| formula | system | method | remark | KE_⊥ of the departing fragment at 244.3 fs [eV] | KE_⊥ of the departing fragment at 283.3 fs [eV] | KE_⊥ of the departing fragment at 322.3 fs [eV] | KE_⊥ of the departing fragment at 378.46 fs [eV] |
|---|---|---|---|---|---|---|---|
| initially bare amorphous HfO2, then modified (added HCl: 0.8 per nm²) | recoil ejection of HfCl from the surface, kick along the outward normal to the group HfCl as a whole, which has 5 Hf-O bonds to the surface and whose Hf lies 2.21 Å below the highest atom, 1.19 nm² cell at 0 K, one trajectory after a recoil of 25.37 eV, the departing fragment being the kicked atoms with any ligands that hung on them, less any that have broken away | r2SCAN molecular dynamics | may be off, as the trajectory didn't conserve energy well; a learned potential made the glass | 2.06 | 1.67 | 1.55 | 0.58 |